CmO [Fm-3m]
functional: HSE06
remark: not the ground state; doubtful
electronic density of states near the Fermi level (within about 0.4 eV): 0.365 states/eV per atom
degree of spin polarisation around EF: -20.03 %